Computed values

Crystal  Space group  Method  Remark  Alloy formation enthalpy from the P-6m2 parent compounds WC and NbC [meV atom⁻¹]
W3NbC4  Fmm2  HSE12  doubtful: it includes the strain energy of another functional's geometry  15.96
WNb3C4  Fmm2  LDA  doubtful: it includes the strain energy of another functional's geometry  7.118